First-principles data

| formula | symmetry | system | functional | remark | result | experiment |
|---|---|---|---|---|---|---|
| KHSe | Cc | - | PET-OMAD-S (machine-learned potential) | - | lowest optical phonon at the zone centre (negative if imaginary) 33.72 cm⁻¹ | - |
| C6H12N4O8Si | P-1 | - | MACE-MPA-0+D3(BJ) (machine-learned potential) | doubtful: it relaxed to a cell whose proportions differ from the given one's by over 8% | lowest optical phonon at the zone centre (negative if imaginary) 17.85 cm⁻¹ | - |
| In₂CuSnNi₂ | P6̄m2, No. 187 | - | PET-OMat-S (machine-learned potential) | - | lowest optical phonon at the zone centre (negative if imaginary) -72.85 cm⁻¹ | - |
| SbAsTe₃ | P2₁/m, No. 11 | - | PET-OMat-S (machine-learned potential) | - | lowest optical phonon at the zone centre (negative if imaginary) 33.93 cm⁻¹ | - |
| Al₄Ir₆Rh₃Ag₃ | Cm, No. 8 | - | MACE-MPA-0 (machine-learned potential) | - | lowest optical phonon at the zone centre (negative if imaginary) 59.99 cm⁻¹ | - |
| VNi7 | P-6m2 | - | DFT (PBEsol) | - | lowest optical phonon at the zone centre (negative if imaginary) 99.14 cm⁻¹ | - |
| Mg5PrY2 | I4/mmm | - | SevenNet-0 (machine-learned potential) | - | lowest optical phonon at the zone centre (negative if imaginary) 67.33 cm⁻¹ | - |
| Ti2Ag5 | R-3m | - | MACE-MPA-0 (machine-learned potential) | - | lowest optical phonon at the zone centre (negative if imaginary) 30.23 cm⁻¹ | - |
| hafnium orthosilicate | F4̄3m, No. 216 | +1.2% uniaxial strain along [110] | r2SCAN meta-GGA | - | lowest optical phonon at the zone centre (negative if imaginary) 42.70 cm⁻¹; mean electronic relative permittivity 2.156; long-wavelength refractive index (mean over directions) 1.468 | unstrained HfSiO4 (phase not stated): electronic permittivity 3.8 |
| cyclohexasulfur (sulphur) | - | at 1 GPa | HSE06+D3 | - | lowest optical phonon at the zone centre (negative if imaginary) 85.33 cm⁻¹ | - |
| CuC₄N₆ | P4₂/mnm, No. 136 | - | DFT (PBEsol) | - | lowest optical phonon at the zone centre (negative if imaginary) -41.82 cm⁻¹ | - |
| Pd3Te8 | R-3 | - | MACE-MPA-0 (machine-learned potential) | - | lowest optical phonon at the zone centre (negative if imaginary) 46.47 cm⁻¹ | - |